When KYCrCl6 (C2/c) is calculated with r²SCAN+U+rVV10, the energy above hull is 33 meV/atom and the density is 2.53 g/cm³.

We ran r2SCAN on LiYbSb (Pnma) and found that its sunlight absorbed by an opaque piece is 67 %, its daylight through a 10 nm film is 50 %, its width of hyperbolic range is 0.00 eV and its mean interband ε2 from 800 to 2500 nm is 7.2.